Mn substituting for Sc at the coincidence interface of Al3Sc(111) with Si-terminated 3C-SiC(111), 1 solute per 1.16 nm², 4:13 surface unit cell match, twist angle 13.9°, SiC strain 4.1% and 4.1% by r2SCAN (remark: not checked against measurements; an idealized interface, with no sites tried inside the SiC; the conductor would break within itself first) -> free-surface segregation energy from a substitutional site in bulk Al3Sc (negative if bound) (solute on the Al3Sc fracture surface) -0.65 eV